DFT results

HfWSi2 [P4/mmm] by DFT-PBE -> calculated density 10.88 g/cm³, mean nearest-neighbour (NN) spacing 2.682 Å, a 3.143 Å, lattice parameter c 6.470 Å, mean distance d_avg of the 12 nearest atoms from the W site 2.787 Å
CdZnTe2 [P-4m2] by GW (G0W0@PBE) -> computed energy gap 1.39 eV
Mo3Ni3Ge2Si [P-6] by LAK -> computed energy gap 0.00 eV
CoLi4F7 [F-43m], +1.5% biaxial (001) strain at constant perpendicular cell length by DFT-PBE (remark: doubtful) -> magnetic moment 0.33 μB per atom
MoSSe [P-6m2], at 1 gigapascals by PET-OMat-S+D3(BJ) (machine-learned potential) -> V/N 18.2 Å³/atom
Co3Ru3Nb2 [P-4m2], -1% [100] uniaxial strain by DFT-PBEsol -> V/N 12.9 Å³/atom
GeSi2O6 [C222], +0.5% [010] uniaxial strain by DFT-PBE -> a 5.194 Å, cell parameter along the b axis 9.187 Å, lattice parameter c 5.709 Å, calculated density 2.740 g/cm³, mean nearest-neighbour (NN) spacing 1.648 Å, min. O–1NN distance 1.630 Å
Al2YSi2 [P-3m1] by DFT-PBE -> density of states at the Fermi energy 0.325 states/eV per atom